Calculated properties

According to RPBE//r2SCAN+rVV10, the reaction Ge2H6(g) → GeH3* + GeH3* (dissociative adsorption) at the two atoms of one dimer (bare Ge and bare Ge) on otherwise H-covered Si0.5Ge0.5(001)-2×1, strained to the lattice of Si (−2.0%) (2.36 nm² cell) (remark: not checked against measurements; one random arrangement of the alloy) has a reactant adsorption energy (negative if bound) of 0.29 eV and an E(product, best site found) − E(separated reactants) of -1.18 eV. According to PBEsol on r2SCAN geometries, the Si knock-on in Si (Fd-3m) (single 14.3 eV recoil along [-0.6 1 -0.49] in a 144-atom cell at 0 K, 4-fold Si coordination, launched 18° from the vector to a bonded neighbour, initial line of flight passing 0.7 Å from the Si atom 2.2 Å ahead) (remark: not checked against measurements) has a trajectory's peak potential energy above that of the defect-free crystal of 9.98 eV. According to ωB97M-V/SMD//B3LYP-D4, neutral aqueous hydrolysis of the Si–N linkage in a Si(OSiH3)(NH2)2-NHSiH3 cluster representing silicon oxynitride (associative pathway in pure water, 3 extra explicit H2O) (remark: this method missed its lab check) has a Gibbs free energy of the reactant complex relative to the separated reactants at 25 °C of 15.7 kJ mol⁻¹, a Gibbs free energy of the first transition state (Si-O bond formation) relative to the separated reactants at 25 °C of 83.7 kJ mol⁻¹, a Gibbs energy change from the separated reactants to the first intermediate (adduct) at 25 °C of -11.4 kJ mol⁻¹, a ΔG of the second intermediate vs. separated reactants (adduct, 25 °C) of 39.2 kJ mol⁻¹, a ΔG(INT3, adduct) vs. separated reactants at 25 °C of 11.3 kJ mol⁻¹ and a TS4 Gibbs energy ΔG referenced to the separate reactants at 25 °C (Si–N bond rupture) of 15.7 kJ mol⁻¹. At the r²SCAN level, a carbon interstitial defect in β-Si3N4 (P63/m) (net spin moment: 2 μB for charge 0, 1 μB for charge -1) (remark: this method missed its lab check) shows a (0/-) acceptor level above the valence band of 1.83 eV and a (0/-) acceptor level below the conduction band of 3.16 eV. According to r2SCAN with half a core hole, an O atom (neighbours Zn at 1.97 Å (which has 5 O), Zn at 1.98 Å (4 O), Zn at 2.02 Å (5 O), In at 2.21 Å (6 O)) in amorphous InZnO_x (In/Zn = 1/3) (defect-free quenched configuration #1, spectral broadening 1 eV, measured ZnO peak used as the energy calibration standard) (remark: such values missed their lab check; a learned potential made the glass) has an O K-edge absorption onset at a cross section of 0.25 Mb of 531.72 eV, a spectral centroid Ec of the oxygen K-edge absorption in the range 528 to 548 eV of 538.75 eV, a position of the 1st of 4 absorption peaks at the O K edge of 533.7 eV, an energy of the 2nd of 4 maxima in the oxygen K-edge X-ray absorption spectrum of 535.8 eV, an E_peak (O K-edge absorption, peak 3 of 4) of 537.4 eV and a X-ray absorption peak energy Ep (O K edge, 4th of 4 peaks) of 539.9 eV. According to PBEsol ΔSCF on HSE06 geometries, a Si atom (bonded to 4 O at 1.61 to 1.64 Å; 3.3 Å from the defect's centre; 3.0 Å into the amorphous SiO2 from the interface) at interstitial H (charge +1; 4.5 Å into the amorphous SiO2 from the interface) in a stack of SiO2/Si0.75Ge0.25(001) system with the in-plane lattice parameter fixed to that of Si (remark: atoms' shifts narrowly missed their lab check; one small model of the interface; the alloy is an ordered stand-in; the frozen core made Si's shifts 12% too large in test molecules) has a Si 2p chemical shift relative to the same atom in the absence of the defect of 0.59 eV, a Si 2p chemical shift due to initial-state effects, relative to the same atom in the defect-free system of 0.61 eV and a final-state (screening) contribution to the Si 2p binding energy shift relative to the same atom in the defect-free structure of -0.02 eV. At the RPBE on rescaled r2SCAN geometries level, F bound to the Al vacancy in AlSc (Pm-3m) (vacancy creation plus F insertion beside 1 Al and 4 Sc, HF dissociating to supply F and give off H2, removed Al at the pure element's chemical potential) (remark: not checked against measurements) shows a solution energy without ZPE correction of 0.19 eV and a ZPE-corrected solution energy (ZPE from r2SCAN) of 0.13 eV. At the CCSD(T)//ωB97X-D3(BJ) level, the InBr⁻ + I dissociation channel of electron attachment to an isolated InBrI molecule (remark: not checked against measurements) shows a thermochemical reaction threshold ΔE(0 K) of 0.25 eV. At the r2SCAN+rVV10 level, the band of the Al-N stretch of NH2 bonded to Al (mixed with the motion of the slab's own bonds; one mode per cell) at the reacting site after the step N-H* + MoO2Cl2 → N-MoO2Cl* + HCl on AlN(10-10) with 1 ML NH2 atop surface Al and 1 ML H atop surface N (one per site) (supercell cross-section 0.9 nm²) (remark: not checked against measurements; the product may have lower forms) shows a surface-normal component of the infrared intensity per cell of 9.7 km/mol. At the r²SCAN level, Co at the (21-31) twin boundary in hcp Ru (one solute atom per 0.93 nm²) (remark: this method missed its lab check) shows a min E_seg vs. substitutional solute in bulk Ru (E_seg < 0: segregation favored) of -0.51 eV. According to r²SCAN, an O atom (neighbours Ga at 1.86 Å (which has 5 O), Ga at 1.93 Å (4 O), In at 2.07 Å (6 O); 3.8 Å from the defect) at an O vacancy holding two H (charge 0; as two H on metals; the missing O was bonded to 3 Ga; nearest metals Ga at 2.0 Å, Ga at 2.0 Å, Ga at 2.5 Å, Ga at 3.2 Å and Ga at 3.6 Å) in amorphous InGaO_x (In/Ga = 1/5) (remark: such values missed their lab check; a learned potential made the glass) has an oxygen-17 quadrupolar coupling C_Q of 4.75 MHz and an electric-field-gradient (EFG) asymmetry η of 0.33. According to r2SCAN + T-matrix and Boltzmann transport, a fluorine-for-carbon substitution in 4H-SiC (4H polytype, off-center F on the hexagonal C site, charge state +1, free-carrier scattering neglected, defect concentration 1×10²⁰ cm⁻³, directionally averaged) (remark: this method missed its lab check on dopants that give free carriers; the defect's scattering is probably a little low) has a κ_lat(200 K) of 266 W/(m·K), a κ_lat(400 K) of 122 W/(m·K) and a κ_lat(600 K) of 85.2 W/(m·K).